DFT results

amorphous WO3 with 4.1 OH per nm² (a model of tungsten's native oxide), reaction O-H* + Ru(tmm)(CO)3 → O-Ru(CO)3(tmm·H)* (Ru(tmm)(CO)3 = tricarbonyl(trimethylenemethane)ruthenium), 1.46 nm² cell by HSE06-D3(BJ)//r2SCAN+rVV10 (remark: r2SCAN+rVV10 missed its lab check on barriers; one patch of a glass that a learned potential made) -> barrier height measured from the adsorbed state 0.82 eV, energy of the transition state with respect to the separated reactants 0.18 eV
a-In–Ga–Zn–O with cation ratio In:Ga:Zn = 2:2:1, Zn atom (bonded to 5 O; 3.65 Å from the defect) at interstitial H (charge +1; as a hydroxyl; nearest metals Ga at 2.4 Å, Ga at 2.4 Å, In at 2.9 Å, In at 3.1 Å and Ga at 3.1 Å) by LAK on r2SCAN geometries (remark: such values missed their lab check; a learned potential made the glass) -> QCC C_Q for Zn-67 22.4 MHz
gaseous pyrrole, N atom (bonded to H and 2 C), isolated molecule by RPBE ΔSCF on r2SCAN+rVV10 geometries -> N 1s ionization potential (IP, relative to vacuum, aligned to one experimental line) 406.09 eV, N 1s binding energy shift relative to N bonded to 3 H in gas-phase NH3 0.57 eV
first-formed intermediate in the aqueous reaction of HF2⁻ with the GeO2 model cluster Ge(OH)F2-OGe(OH)3 that breaks the germanium–oxygen bond, 3 further explicit waters, etchant at 1 mol/L, associative path; at this point: adduct by B3LYP-D4/C-PCM -> d(Ge–O) for the bond to the leaving group 1.799 Å
Co(CO)3(NO)(ads) on clean Co(0001), associative (non-dissociative) adsorption at 1.19 nm⁻² by r2SCAN+rVV10 -> surface deformation energy 0.33 eV, energy cost of distorting the adsorbate from its free geometry to its adsorbed geometry 1.98 eV, E_int between the deformed adsorbate and surface -4.99 eV, nonlocal dispersion contribution to the adsorption energy -0.70 eV
wurtzite AlN (space group P63mc), Ge on Al's site, charge 0, spin 1/2, about Cs symmetry, nucleus: N with 3 Al at 1.86 to 1.89 Å and 1 Ge at 2.00 Å, 2.0 Å from the atom with the most spin by DFT-HSE06 (remark: this charge is never the stable one) -> isotropic part of the nitrogen-14 hyperfine tensor 74.0 MHz, nitrogen-14 anisotropic hyperfine parameter (A∥ − a)/2 5.54 MHz, ¹⁴N NQCC 1.44 MHz, η 0.30, net unpaired spin inside the atomic Voronoi polyhedron 0.131 electrons, s-projected spin magnetization within the atom's PAW sphere 0.024 electrons
am-InGaZnO4, Ga atom (bonded to 4 O; 2.82 Å from the defect) at an O vacancy holding one H (charge -1; as H on metal; the missing O was bonded to 1 In, 1 Ga and 2 Zn; nearest metals Ga at 1.7 Å, Zn at 2.0 Å, Zn at 2.4 Å, In at 3.1 Å and Ga at 3.2 Å) by DFT-r2SCAN (remark: not checked against measurements; a learned potential made the glass; it may ionize in a larger cell; metals trap two of the electrons, and in HSE06 such forms are almost never as stable as charge +1; without the cell's charged background, about 0.2 eV higher per unit of positive charge; with the core hole its sign may differ) -> initial-state Ga 1s core-level binding energy shift relative to the Ga average in the defect-free film -0.01 eV, defect-induced initial-state shift in the Ga 1s binding energy of the same atom -0.01 eV
ferroelectric LiTaO3 (space group R3c), interstitial B by r2SCAN with HSE06 band edges (remark: a lower state may be missing) -> zero-phonon line (ZPL) for hole capture at q = -1 4.70 eV, relaxation energy for hole capture in charge state -1 0.72 eV, average phonon energy ⟨ħω⟩ for hole trapping at a defect of charge -1 87 meV, Huang–Rhys factor (lower bound) for hole capture in the -1 charge state 8.3, classical barrier height E_b for nonradiative h⁺ capture at q = -1 5.47 eV, PL FWHM (300 K, hole capture, initial charge -1) 0.61 eV
an O vacancy near the interface of monoclinic HfO2(001) on amorphous SiO2, 3.5 Å into the amorphous SiO2 from interface 2, at a site bonded to 2 Si by TASK (remark: one site in one model; a metastable level in HSE06; the same calculation in HSE06 missed its lab check) -> Fermi level above the monoclinic HfO2 VBM at which charge states +1 and 0 have equal formation energy 0.65 eV
gas-phase ion-pair formation e⁻ + B(OMe)2 → B(OMe)⁺ + OCH3⁻ + e⁻ by ωB97M-V//ωB97X-D3(BJ) (remark: not checked against measurements) -> thermodynamic threshold energy at 0 K 11.04 eV
W (110), bare, reaction MoOCl4 → MoOCl3* + Cl* at a full inhibitor layer of trimethoxy(propyl)silane (bound by Si(nPr)(OMe)3 → SiC5H13O2* + CH2O* + ½ H2; 2.0 per nm²), less one molecule per cell,, supercell area 1.48 nm², p_gas = 10 Pa by transition-state theory on optB88-vdW//r2SCAN+rVV10 (remark: not checked against measurements; an unconfirmed saddle; other bonds change too; the product can fall back, so it assumes a further step that takes 1 s; the reference layer relaxed to a lower form; with estimated vibrations) -> lg(r_net / s⁻¹) per site, competing pathways excluded, T = 250 °C 3.8, lg(r_net / s⁻¹) per site, competing pathways excluded, T = 400 °C 3.1, lg(r_net / s⁻¹) per site, competing pathways excluded, T = 550 °C 2.6
bare Mo(110), Mo(CO)6 adsorbed on a full inhibitor layer of 1-hexyne (bound by BuCCH → C6H9* + ½ H2; 5.9 per nm²), less one molecule per cell,, 1.54 nm² cell by transition-state theory on r2SCAN+rVV10 (remark: not checked against measurements; with estimated vibrations) -> decadic logarithm of the molecular desorption rate constant in s⁻¹ at 150 °C 12.4
initially bare TiN(100), after replacing 5.6 N per nm² by 3 F each, periodic surface cell, 0.71 nm² in area by r2SCAN+rVV10 (remark: a rebuilt layer, which a real surface needn't reach; from a provisional projection) -> initial-state average ICOHP of the back bonds to N left unbroken, for surface Ti that gains 1 added F neighbors -3.11 eV, avg. ICOHP (Ti–N back bonds, intact), after modification, surface Ti bound to 1 added F -3.42 eV
ruthenium, Va_Ru-mediated In_Ru diffusion, path: the lowest for long-range travel by DFT-PBEsol -> barrier height for migration 2.66 eV
gaseous WO2(OH)2⁺, doublet, cation of: dihydroxodioxotungsten by ωB97X-D3(BJ) -> highest net Hirshfeld spin carried by any one O atom bonded only to the central W 0.87, spin population on each coordinated hydroxide from Hirshfeld analysis 0.00
anatase TiO2 with 1 Ga for Ti and 1 P for Ti in 8 formula units, lowest arrangement found, stress-free, space group P1, the ideal anatase cell's axes a ≤ b, single domain at 0 K and fixed strain by DFT-PBEsol (remark: the same calculation in r2SCAN+rVV10 missed its lab check; the cell is polar, so this may be a frozen ferroelectric's response) -> static relative permittivity ε_r (lowest principal value) 16.1, middle eigenvalue of the static dielectric tensor 36.0, ε_static (largest eigenvalue) 38.4